Simulation summary

When monoclinic CaAlGeN3 [Cc, No. 9] is calculated with HSE06, the calculated band gap is 4.63 eV. When orthorhombic In2TiO5 [Cmcm, No. 63] is calculated with HSE06, the calculated band gap is 4.20 eV.